G0W0 from r2SCAN run on TlAsO3 [R-3] finished: calculated band gap by G0W0 = 4.38 eV
r²SCAN run on Bi15RhNd32Sb16 [No. 221] finished: density = 7.63 g/cm³, energy above competing phases = 26 meV/atom, states at Fermi level = 0.07 per eV per atom
r²SCAN run on Cu6Pt9Co31Ge2 [No. 156] finished: volume = 11.9 Å³ per atom
r2SCAN+rVV10 run on GaBa3NaAs2Te2 [No. 14], v(Te)⁰, tellurium chemical potential at its upper limit finished: formation energy = 4.15 eV
r2SCAN+rVV10 run on Bi8Rh5 [No. 12] finished: volume = 23.5 Å³ per atom
r2SCANh run on K15N16O16ClF32 [No. 8] finished: density = 2.22 g/cm³, energy above competing phases = 13 meV/atom
r2SCAN+rVV10 run on Zn10MgCuS11Cl [No. 26] finished: volume = 19.6 Å³ per atom
r²SCAN run on molybdenum monoboride (310) surface [No. 62] finished: surface energy = 2.87 J/m²